Simulation summary

| Compound | Space group | System | Functional | Remark | Result |
|---|---|---|---|---|---|
| Rb2SBr4 | I4/mmm | +1.5% shear strain between [100] and [001] | GGA-PBEsol | doubtful: two programs disagree under PBEsol | orientationally averaged effective hole mass (harmonic average) 5.767 m_e |
| Cd3SbBr3 | Pm | - | GGA-PBEsol | - | orientationally averaged effective hole mass (harmonic average) 0.184 m_e; isotropic shear modulus μ (Hill approximation) 4.93 GPa; Hill-averaged Young's modulus 12.87 GPa; Poisson's ratio from the Hill-averaged bulk and shear moduli 0.305; longitudinal acoustic velocity (polycrystalline average) 1.964 km/s |